B4 La2 Mn1 Rh4 (C2/m) by GGA-PBEsol → electronic density of states near the Fermi level (within about 0.4 eV) 0.353 states/eV per atom, electron spin polarization in an energy window around EF -35.21 %, largest on-site spin moment 1.448 μ_B, E_mix (ref. La2Mn5B4 and La2Rh5B4, both Fmmm) -9.201 meV/atom
Ir1 La1 Rh1 Sb2 (P4/nmm), neutral vacant antimony site (5-fold site), cell size N_atoms = 30 by HSE → electronic density of states near the Fermi level (within about 0.4 eV) 0.504 states/eV per atom
infinite-layer CaCuO2, magnesium on the copper site, with 25% magnesium by PBEsol+D3(BJ) → electronic density of states near the Fermi level (within about 0.4 eV) 0.151 states/eV per atom
Cu4 P2 Y1 (P42/mnm) by HSE → electronic density of states near the Fermi level (within about 0.4 eV) 0.214 states/eV per atom
Ag2 Ni1 O2 Se2 Sr2 (I4/mmm) by BEEF-vdW → electronic density of states near the Fermi level (within about 0.4 eV) 0.560 states/eV per atom, electron spin polarization in an energy window around EF -23.87 %, largest on-site spin moment 0.334 μ_B
Al3 Mg2 Ni1 (P63/mmc), neutral vacant nickel site, cell size N_atoms = 36 by GGA-PBEsol → electronic density of states near the Fermi level (within about 0.4 eV) 0.349 states/eV per atom
TiNi6Ga (P4/mmm) by WC → electronic density of states near the Fermi level (within about 0.4 eV) 0.816 states/eV per atom
Sn4Si4C5Ge3 (P1) by HSE → electronic density of states near the Fermi level (within about 0.4 eV) 0.070 states/eV per atom
Hf3 N1 Zn3 (Fd-3m), platinum on the zinc site (6-fold site), substituted fraction x = 1/12 by r2SCAN+D3(BJ) → electronic density of states near the Fermi level (within about 0.4 eV) 0.530 states/eV per atom
Ca3 Cl1 N7 Ta3 W1 (Cm), closely spaced impurity pair by DFT-LDA → electronic density of states near the Fermi level (within about 0.4 eV) 0.350 states/eV per atom
gamma′-TaCo3, lead on the tantalum site, substituted fraction x = 1/8 by r²SCAN → electronic density of states near the Fermi level (within about 0.4 eV) 0.892 states/eV per atom
Cr5 V3 (Im-3m), neutral vacant chromium site (next to 8 Cr), cell size N_atoms = 32 by HSE → electronic density of states near the Fermi level (within about 0.4 eV) 0.616 states/eV per atom
S2 Sc6 Se1 Te3 (C2/m) by r2SCAN+SOC → electronic density of states near the Fermi level (within about 0.4 eV) 0.465 states/eV per atom
Au1 Ni2 Se3 (P-3m1), palladium on the nickel site (6-fold site), substituted fraction x = 1/12 by HSE → electronic density of states near the Fermi level (within about 0.4 eV) 0.168 states/eV per atom
B2 VRu, yttrium on the vanadium site, substituted fraction x = 1/16 by r2SCAN+SOC (remark: doubtful) → electronic density of states near the Fermi level (within about 0.4 eV) 1.356 states/eV per atom
Hf5 Pd1 Sb1 Ti1 (Pmm2) by r²SCAN → electronic density of states near the Fermi level (within about 0.4 eV) 0.921 states/eV per atom, modulus of rigidity (Hill average) 58.29 GPa, Hill Young's modulus EH 151.3 GPa, E_mix (ref. Ti6PdSb and Hf6PdSb, both Pm-3) 14.22 meV/atom, Hill-averaged Poisson ratio 0.298, aggregate compressional wave velocity VP 4.088 km s⁻¹